Compound, System, Method, Remark, Net s spin on the atom (in its PAW sphere) [electrons], Net p spin on the atom (in its PAW sphere) [electrons], Net d spin on the atom (in its PAW sphere) [electrons]
amorphous In-Zn oxide (In:Zn = 1:1), "In atom (neighbours O at 2.12, 2.12, 2.21 and 2.24 Å; nearest metal In at 3.13 Å; 2.05 Å from the defect) at an O vacancy (charge +1; the missing O was bonded to 3 In; nearest metals In at 1.9 Å, In at 2.1 Å, In at 2.7 Å, Zn at 3.0 Å and Zn at 3.3 Å)", LAK on r²SCAN geometries, a learned potential made the glass; this form is never the stable one in HSE06, 0.045, 0.058, 0.008